Calculated properties

With PBE0-D3(BJ)//ωB97X-D3(BJ), we obtain for the reaction InOCl(g) + e⁻ → InO(g) + Cl⁻(g) (remark: not checked against measurements) a thermodynamic threshold (T = 0 K) of -0.38 eV. Calculations on SiH3(NMe2) adsorbed on bare Si0.5Ge0.5(100), with buckled dimers (p(2×2)) (associative (non-dissociative) adsorption at 0.82 nm⁻²) with ωB97M-V//r²SCAN+rVV10 (remark: the same calculation in r2SCAN+rVV10 missed its lab check; one random arrangement of the alloy; at best metastable, as a reacted form is lower in r2SCAN+rVV10) yield an Ead (negative values indicate attraction to the surface) of -1.90 eV. With LDA on r²SCAN+rVV10 geometries, we obtain for an isolated slab with 8 metal-atom layers built from bulk ferroelectric Pca21 Hf0.5Zr0.5O2 in the (110) orientation (c-axis polarization, alternating hafnium and zirconium planes, HF uptake of 3 per 37 Å² per side) (remark: not checked against measurements) a surface energy γ (mean of both faces, relative to the crystal and free HF at 0 K) of -1.20 J/m^2, a relative energy ΔE taking the bulk m-phase (P21/c) and isolated HF at 0 K as zero of -300.7 meV per cation, a bulk energy of the parent phase with respect to monoclinic P21/c bulk of 43.9 meV per cation and a ΔE_ads per HF vs. the bare slab (exothermic if negative) of -2.285 eV. Calculations on a Ga atom (with a share of the trapped electrons; neighbours O at 1.88, 1.88 and 1.90 Å; nearest metal In at 2.77 Å; 1.32 Å from the defect) at an O vacancy (charge 0; the missing O was bonded to 2 In, 1 Ga and 1 Zn; nearest metals Ga at 1.3 Å, In at 2.0 Å, In at 2.4 Å, Zn at 2.5 Å and In at 3.5 Å) in amorphous multicomponent oxide with In, Ga and Zn cations in a mole ratio of 4:1:1 with LAK ΔSCF on r²SCAN geometries (remark: not checked against measurements; a learned potential made the glass) yield a Ga 2p core-level binding energy shift relative to the Ga average in the defect-free film of -0.15 eV. Calculations on the gas-phase ion-pair formation e⁻ + HfPh(OMe)3 → HfPh(OMe)2⁺ (rearranged) + OCH3⁻ + e⁻ with PBE0-D3(BJ)//ωB97X-D3(BJ) (remark: not checked against measurements) yield a thermodynamic threshold (T = 0 K) of 9.39 eV. Calculations on AlHCl(ads) → AlCl(ads) + H(ads) on the Ni(111) surface with harmonic transition-state theory on optB88-vdW//rev-vdW-DF2 (remark: the same calculation in rev-vdW-DF2 missed its lab check on barriers; the saddle is mainly another motion than the bond's breaking) yield a log10(kf/s⁻¹) at 200 °C of 10.6, a log10(kf/s⁻¹) at 300 °C of 11.0, a log10(kf/s⁻¹) at 400 °C of 11.3 and a log₁₀(k_−1/s⁻¹), reverse step, per site with θ = 1 for each reacting adsorbate, T = 300 °C of 4.2. Calculations on a (001) superlattice of perovskite SrTiO3 and SrHfO3 (1 and 1 cation planes in turn, stress-free, space group Pc) with r²SCAN+rVV10 (remark: not checked against measurements; its symmetry isn't settled) yield a maximum atomic displacement of O relative to its ideal position of 0.51 angstrom. Calculations on the transition state in the aqueous cleavage of the Hf-O bond of Hf(OH)3-OHf(OH)3 (a cluster model of HfO2) by water (3 further explicit waters, in pure water, hydrolysis; at this point: Hf-O breaks) with ωB97M-V/SMD//B3LYP-D4 yield a Wiberg bond order between the central Hf and the leaving O of 0.08, an IAO net charge q(Hf) of the central atom of 1.74 e and an IAO partial charge of the leaving oxygen atom of -0.86 e. With r²SCAN+rVV10, we obtain for the band of the bend of OH bonded to Si (one mode per cell) at the reacting site after the step O-H* + RuCp2 → O-Ru(C5H5)* + CpH on hydroxylated (101) face of α-cristobalite SiO2 with 4.9 OH nm⁻² present as single silanols (cell covering 1.6 square nanometres) (remark: not checked against measurements; the product may have lower forms) an infrared intensity I⊥ (per cell, field perpendicular to the surface plane) of 38 km/mol. With GGA-PBEsol, we obtain for antipolar Pbca Hf0.5Zr0.5O2 co-doped with 6.25% Al and 3.12% Si on the cation sublattice and charge-compensated by 1.56% vacancies on the O sublattice (zero stress, one Zr15Hf14Al2SiO63 special quasirandom structure (SQS)) (remark: not checked against measurements) a shortest edge length of the pseudo-cubic unit cell of 5.004 angstrom, an intermediate-length cell edge in the pseudocubic setting of 5.044 angstrom and a longest pseudocubic axis of 5.177 angstrom. With DD-PBE0 on HSE06 geometries, we obtain for Ti incorporated on the Sn sublattice in rutile tin dioxide (space group P4_2/mnm) (charge +1, spin 1/2, about C2v symmetry, nucleus: Sn with 6 O at 2.02 to 2.20 Å, 2.2 Å from the atom with the most spin, mean of 2 alike) a Voronoi spin population of the atom of -0.006 electrons. With r²SCAN+rVV10, we obtain for monoclinic P21/c ZrO2 co-doped with Ga (6.25%) and V (6.25%) on the cation sublattice (zero stress, one Zr28Ga2V2O64 special quasirandom structure (SQS)) (remark: not checked against measurements) an ε∞ (mean) of 5.02. Calculations on the AlCl2⁺ + OH⁻ channel in the electron-impact ion-pair dissociation of gas-phase AlCl2(OH) with r²SCAN-D4//ωB97X-D3(BJ) (remark: not checked against measurements) yield a thermodynamic threshold (T = 0 K) of 11.56 eV. With B3LYP-D4/C-PCM, we obtain for the third transition state in the aqueous cleavage of the Si-O bond of SiF3-OSi(OH)3 (a cluster model of SiO2) by HF (3 further explicit waters, etchant at 1 mol/L, associative path; at this point: H transfer) a r(Si–O_leaving) of 1.819 angstrom and a magnitude of the unstable-mode frequency of 476 cm⁻¹. With r²SCAN+rVV10//rev-vdW-DF2, we obtain for HCl(ads) on (Ni,Si)-terminated NiSi(111) with Cl preadsorbed at 6.9 nm⁻² (1.16 nm² of surface per periodic cell) (remark: the same calculation in rev-vdW-DF2 missed its lab check on clean surfaces) an adsorption energy, with more negative values meaning stronger binding of -0.30 eV and a shift in adsorption energy vs. the clean surface (positive if weaker) of 0.00 eV. Calculations on the reaction Si-O + H2 → Si-H + H-O of one molecule with one Si-O bond in P2O5-SiO2 glass with an atomic ratio Si:P of 8:1 (model composition Si32P4O74) (TS for attack on Si with 4 O ligands, at one bond of length 1.63 Å selected for a low transition state, leaving O attached to 2 Si at 132° relative to the bond) with r²SCAN+rVV10 (remark: the glass is a bond-switching model) yield an imaginary normal-mode frequency with the remainder of the glass matrix immobilized of 1033 cm⁻¹, a distance between the attacked Si and the leaving O of 1.94 angstrom, a Si–H attack distance (target atom to the attacking atom of the molecule) of 1.63 angstrom, a distance between the molecule's attacking and transferred hydrogen atoms of 0.98 angstrom and a d(O_leaving–H_transferred) of 1.26 angstrom. With HSE, we obtain for As on S's site in free-standing monolayer 2H-WS2 (remark: depends on the cell's size; such values missed their lab check) a donor level (+1/0) above Ev of -0.22 eV, a donor level (+1/0) below Ec of 2.59 eV and a position of the +1/0 defect transition level relative to E_vac of -6.34 eV. Calculations on S trapped at a vacancy in Ir (space group Fm-3m) with r²SCAN+rVV10 on rescaled r²SCAN geometries (remark: not checked against measurements; the small cell strains the interstitial, raising its energy) yield a base-10 logarithm of the number of vacancies per host atom needed to bind half of the sulfur atoms at 100 °C of -61.6, a base-10 logarithm of the number of vacancies per host atom needed to bind half of the sulfur atoms at 400 °C of -34.9 and a base-10 logarithm of the number of vacancies per host atom needed to bind half of the sulfur atoms at 800 °C of -22.5. With HSE06 on r²SCAN geometries, we obtain for an O atom (bonded to 1 In, 1 Ga and 1 Zn; 3.32 Å from the defect) at an O vacancy (charge 0; the missing O was bonded to 2 Ga and 1 Zn; nearest metals Ga at 1.6 Å, Ga at 1.7 Å, Zn at 2.6 Å, Ga at 3.3 Å and Zn at 3.5 Å) in amorphous InGaZnO4 of low density (5.24 g/cm³) (remark: such values missed their lab check; a learned potential made the glass) an electric quadrupole coupling constant C_Q of the O-17 nucleus of 6.09 MHz. With HSE, we obtain for Cr incorporated on the Mg sublattice in B1 magnesium oxide (most stable geometry for each charge state) (remark: not checked against measurements) a defect relaxation volume for q = 0 of 3.0 Å3. With PW6B95-D3(BJ)//ωB97X-D3(BJ), we obtain for gas-phase H2 activation by RhCl(CO)2 through oxidative addition to yield RhH2Cl(CO)2 (remark: the same calculation in ωB97M-V missed its lab check on activation energies) an enthalpy change at 298 K from the separated reactants to the singlet activated complex of step 2 of 2 of -22.5 kJ/mol. Calculations on the 18 Ga atoms in amorphous In-Ga-Zn oxide (In:Ga:Zn = 1:1:2) (defect-free, quenched sample 4) with r²SCAN (remark: such values missed their lab check; a learned potential made the glass) yield a mean absolute ⁷¹Ga quadrupolar coupling constant C_Q over all sites of 15.2 MHz, a mean absolute ⁷¹Ga quadrupolar coupling constant C_Q over the 15 sites coordinated by 4 O atoms of 15.1 MHz and a mean absolute ⁷¹Ga quadrupolar coupling constant C_Q over the 3 sites coordinated by 5 O atoms of 15.8 MHz. With ωB97M-V//PBE0-D3(BJ), we obtain for the gas-phase reaction Ga(NEtMe)3 + H2S → Ga(NEtMe)2(SH) + HNEtMe (remark: not checked against measurements) a heat of reaction at 298 K (ΔH, negative if exothermic) of -59.6 kJ/mol, a ΔGr at 298 K and 1 bar of -70 kJ/mol, a ΔGr at 500 K and 1 bar of -78 kJ/mol and a ΔGr at 700 K and 1 bar of -86 kJ/mol. With r²SCAN+rVV10, we obtain for a shorted FeCAP made of (001)-oriented Pca21 Hf0.5Zr0.5O2 and Cu(110) electrodes (ordered alloy, 8 cation layers thick, Cu (fcc) strained to the film's in-plane lattice, single-domain state, abrupt interfaces, polarization zero at cubic fluorite, layer 1 on the negative bound-charge side) (remark: not checked against measurements) an out-of-plane polar offset Δz(cation–anion) at cation plane 2 of 0.30 angstrom, an out-of-plane polar offset Δz(cation–anion) at cation plane 3 of 0.31 angstrom, an out-of-plane polar offset Δz(cation–anion) at cation plane 4 of 0.31 angstrom, an out-of-plane polar offset Δz(cation–anion) at cation plane 5 of 0.32 angstrom, an out-of-plane polar offset Δz(cation–anion) at cation plane 6 of 0.32 angstrom and an out-of-plane polar offset Δz(cation–anion) at cation plane 7 of 0.34 angstrom. Calculations on the aqueous cleavage of the Si-O bond of Si(OH)3-OSi(OH)3 (a cluster model of SiO2) by water (helped by H3PO4) (3 further explicit waters, etchant at 1 mol/L, associative path) with ωB97M-V/C-PCM//B3LYP-D4 (remark: this method missed its lab check; a lower path may exist) yield a Gibbs free energy of activation ΔG‡ at 25 °C for the greatest climb from the reactants or any previously reached minimum of 92.7 kJ/mol and a log10 of the Eyring rate constant per bond (s⁻¹) at 25 °C and 1 M etchant of -3.4. With r²SCAN, we obtain for P on Zn's site in zinc-blende ZnSe (space group F-43m) a net atomic charge of P from Bader analysis, defect charge state +3 of 0.54 e, a net atomic charge of P from Bader analysis, defect charge state +2 of 0.48 e, a net atomic charge of P from Bader analysis, defect charge state +1 of 0.47 e, a net atomic charge of P from Bader analysis, defect charge state 0 of 0.28 e and a net atomic charge of P from Bader analysis, defect charge state -1 of 0.04 e. With transition-state theory on rev-vdW-DF2//r²SCAN+rVV10, we obtain for the reaction HfCp(NMe2)3 → C11H22HfN3* + H* (by C-H scission; HfCp(NMe2)3 = (cyclopentadienyl)tris(dimethylamido)hafnium) at a full inhibitor layer of hexafluoroacetylacetone (enol) (bound by Hhfac → C5HO2F6* + ½ H2; 2.7 per nm²) on clean Cu(111) (1.48 nm² supercell, gas pressure 10 Pa) (remark: not checked against measurements; a product has no bond to the surface, and might desorb; an unconfirmed saddle; assumes that the H is carried off; the inhibitors move aside, over an unknown barrier; with estimated vibrations) a log10(net TOF / s⁻¹) at 150 °C, without competing reactions of -13.1, a log10(net TOF / s⁻¹) at 250 °C, without competing reactions of -11.1 and a log10(net TOF / s⁻¹) at 350 °C, without competing reactions of -9.7. With RPBE//rev-vdW-DF2, we obtain for the reaction Ni(iPr-dad)2(g) + 2/3 Si3H8(g) → NiSi2(s) + iPr-dad(g) + CH3CHCH2(g) + CH2CCH2(g) + 2 HCN(g) + 14/3 H2(g) (iPr-dad: 1,4-diisopropyl-1,4-diazabutadiene) (remark: this method missed its lab check, putting depositions too far uphill) an electronic contribution to the reaction energy of 3.29 eV, a Gibbs free energy of reaction at 200 °C and 1 bar partial pressure of each gas of -3.23 eV, a Gibbs free energy of reaction at 300 °C and 1 bar partial pressure of each gas of -4.39 eV and a Gibbs free energy of reaction at 400 °C and 1 bar partial pressure of each gas of -5.56 eV. Calculations on the gas-phase reaction HfF2(OH)2 → HfF2(OH) + OH with ωB97M-V//PBE0-D3(BJ) (remark: not checked against measurements) yield a bond strength as the dissociation enthalpy at T = 298 K of 550.8 kJ/mol, a ΔGr at 298 K and 1 bar of 508 kJ/mol, a ΔGr at 500 K and 1 bar of 479 kJ/mol and a ΔGr at 700 K and 1 bar of 452 kJ/mol. Calculations on Pt5AgSi (space group P4/mmm) (crystal structure from r2SCAN) with HSE06 + Boltzmann transport with a constant mean free path (remark: the same calculation in r2SCAN missed its lab check; the mean Hall coefficient's sign depends on the scattering that is assumed; may not be converged) yield a 295 K ordinary Hall coeff. (low field, B along a, − for electrons, + for holes) of 0.557 ×10⁻¹⁰ m³/C, an ordinary Hall coefficient R0 in the low-field limit (T = 295 K, H ∥ c, negative for electrons) of 0.127 ×10⁻¹⁰ m³/C and a 295 K ordinary Hall coeff. (low field, avg. over directions, − for electrons, + for holes) of 0.414 ×10⁻¹⁰ m³/C. Calculations on a freestanding 1.56-nm-diameter nanowire oriented along the [111] direction of IrAl (space group Pm-3m) (longitudinal transport at 300 K, one 74-atom Al37Ir37 unit per period) with r²SCAN (remark: not checked against measurements; the k-mesh may miscount a channel) yield a ballistic conductance of 9.55 G₀, a specific ballistic conductance Gb/A of 0.387 ×10¹⁵ S/m², a ballistic conductance per unit area relative to bulk of 1.26 and a conductivity normalised by its bulk value at the same constant τ of 0.530. Calculations on F trapped at a vacancy of Al in ScAl (space group Pm-3m) (F next to 1 Al and 4 Sc, including the vacancy's formation, F taken from F2 gas, removed Al referred to the pure element) with PBEsol on rescaled r²SCAN geometries (remark: not checked against measurements) yield a solution energy without ZPE correction of -2.66 eV and an energy of dissolution (r2SCAN ZPVE included) of -2.64 eV.